Calculated properties

r2SCAN molecular dynamics gives a lattice C atom given an initial recoil energy in SiC (F-43m) (184-atom simulation box at 0 K, individual trajectory at recoil energy 35.7 eV, 4 bonded Si neighbours, impulse along [-0.08 -1 -0.75] at 33° to the direction towards one of them, C atom 3.0 Å forward along the recoil axis and 0.5 Å off it) a number of vacant C sites left of 1, a number of vacant Si sites left of 0.00, a number of atoms left out of place (interstitial, shifted or on another element's site) of 2, a number of atoms that took a like atom's site of 0.00 and a final distance of the struck atom from its site of 4.8 Å.